| compound | space group | case | method | remark | result |
|---|---|---|---|---|---|
| ZrSnS4 | C2/c | atomically thin sheet, thickness of 2 layers | r2SCAN+D3(BJ) | doubtful | hole mass (harmonic mean over directions) 0.703 m_e |
| Sc2Bi2Se4TeS | C2/m | - | r2SCAN+rVV10 | - | hole mass (harmonic mean over directions) 0.455 m_e; energy of mixing from Bi4Se4TeS and Sc4Se4TeS in the C2/m structure 28.86 meV/atom |
| Mg2BrI3 | Pm | atomically thin sheet, 1 monolayer | r2SCAN+D3(BJ) | - | hole mass (harmonic mean over directions) 0.507 m_e |
| LuHOSe | P2_1/m | - | TASK | doubtful | hole mass (harmonic mean over directions) 0.795 m_e |